Calculated properties

| Compound | Space group | Functional | Formation energy [eV per atom] |
|---|---|---|---|
| CuGe2La | Cmcm, No. 63 | r2SCAN | -0.7 |
| ordered GaSe0.5S0.5 | P-3m1, No. 164 | r²SCAN+rVV10 | -0.7 |
| Sr3Zn | P4/mmm, No. 123 | r²SCAN+rVV10 | -0.1 |
| Cu3Mg2Zn | P63/mmc, No. 194 | r²SCAN+rVV10 | -0.2 |